Crystal	System	Functional	Remark	Average initial-state Hf 4f core-level shift relative to the mean binding energy 3–5.5 Å from the metal in monoclinic HfO₂(010) [eV]	Minimum Hf 4f initial-state CLS relative to the average binding energy 3 to 5.5 Å from the metal in m-HfO₂(010) [eV]	Highest Hf 4f binding-energy shift in the initial-state approximation, referenced to the average 3–5.5 Å from the metal in monoclinic HfO₂(010) [eV]
TiN(001)/m-HfO₂(010)/TiN(001) stack with 3.7 extra O atoms per nm²	model's 14 Hf atoms bonded to six O in the monoclinic HfO2(010) in a stack	PBEsol on r2SCAN geometries	atoms' shifts narrowly missed their lab check; one small model of the interface; the shift's zero is unsure by a few tenths of an eV; the frozen core made Hf's shifts 21% too large in test molecules	0.02	-0.31	0.34